CaH4O2Br2 (C2/m, #12) by MACE-MPA-0 (machine-learned potential) -> bulk modulus B 20 GPa
Sn3P4 (P-43m, #215), (111) plane strained biaxially by +1.6% by r2SCAN meta-GGA -> calculated smallest direct gap 1.044 eV
Co2NiGeSi2 (P4/mmm, #123) by r2SCAN meta-GGA -> ΔHf -0.1 eV per atom
Hf2NiSi2 (C2/m, #12), (001) plane strained biaxially by -1.2% by r2SCAN meta-GGA -> cell volume per atom 15 Å³/atom
Co2FeSi (Fm-3m), +3% uniaxial strain along [111] by DFT-LDA -> orbital contribution to the magnetic moment of the most magnetic element 0.097 μB, E_strain 9.052 meV atom⁻¹, uniaxial stress (tension positive) 9.361 GPa
Ni4Ag3In3 (P2/m) by r2SCAN meta-GGA -> ΔHf 0.1 eV per atom
MnCoZrSi2 (I-4m2, #119) by DFT-LDA -> density of electronic states g(E) within roughly 0.2 eV on either side of the Fermi level 0.775 states/eV per atom, maximum local spin moment 0.000 μB
Zr2ScRh3 (Immm, #71) by r2SCAN meta-GGA -> calculated density 8.422 g/cm3, ⟨dNN⟩ 2.704 Å, unit-cell edge length a 3.250 Å, lattice parameter b 4.389 Å, lattice parameter c 14.82 Å, average distance from the Sc site to its 8 nearest neighbors 2.717 Å
La2YBiTe2 (Imm2, #44), +2.4% strain applied along the [001] axis by TM -> density of electronic states g(E) within roughly 0.2 eV on either side of the Fermi level 0.561 states/eV per atom
La2GeI2 (R-3m, #166) by r2SCAN+rVV10 -> calculated bandgap energy 0.6 eV
Cu2CdGeS2Te2 (Fmm2, #42), +0.75% strain applied along the [001] axis by r2SCAN meta-GGA -> E_strain 0.162 meV atom⁻¹, uniaxial stress (tension positive) 0.336 GPa
MoReS2Te2 (Imm2, #44), (001) in-plane biaxial strain of +1.6%, no out-of-plane cell relaxation by SevenNet-0 (machine-learned potential) -> E_strain 3.476 meV atom⁻¹, avg. in-plane stress (+ = tension) 1.472 GPa
Mg3Y3AuSi2 (P-62m, #189) by PET-MAD-S 1.6 (machine-learned potential) -> ΔHf -0.8 eV per atom
Sc2Pb (P4/nmm), on the lattice of Sc2Sb by HSE06 hybrid DFT -> density of electronic states g(E) within roughly 0.2 eV on either side of the Fermi level 0.255 states/eV per atom
C11H6ClO3P (P-1, #2), 4.5 GPa by TASK -> calculated bandgap energy 2.7 eV
Pb2CdSnSe2S2 (Pm, #6), (100) in-plane biaxial strain of +1.6%, no out-of-plane cell relaxation by SOGGA11 -> calculated bandgap energy 0.0 eV
Ca2N2Br (C2/c, #15), (010) plane strained biaxially by -1% by r2SCAN meta-GGA -> maximum first-shell Ca–neighbour separation r_max 2.688 Å, perpendicular strain ε⊥ along the (010) normal 0.913 %
CuAg5 (Cmmm, #65), (001) plane strained biaxially by +1.5% by DFT-LDA (remark: doubtful: the k-mesh, or the interpolation on it, may be too coarse) -> density of electronic states g(E) within roughly 0.2 eV on either side of the Fermi level 0.279 states/eV per atom
MgBeZn2Se4 (Ama2, #40) by GGA-PBEsol -> cell volume per atom 22 Å³/atom
Nb11Ru (Immm, #71), +3% strain applied along the [010] axis by MACE-MPA-0 (machine-learned potential) -> cell volume per atom 18 Å³/atom
ordered Mg0.5Zn0.5Se0.25Te0.75 (P3m1, #156) by r2SCAN meta-GGA -> ΔHf -0.9 eV per atom
Sn3GeSi8 (Cm, #8), -1.5% strain applied along the [001] axis by r2SCAN meta-GGA -> cell volume per atom 25 Å³/atom
RuRh (Pmma, #51) by BEEF-vdW -> density of electronic states g(E) within roughly 0.2 eV on either side of the Fermi level 1.248 states/eV per atom, average Fermi velocity 3.713 10⁵ m/s
Zn2SbNi3O8 (R-3m, #166) by optPBE-vdW (remark: not the ground state) -> ΔHf -1.3 eV per atom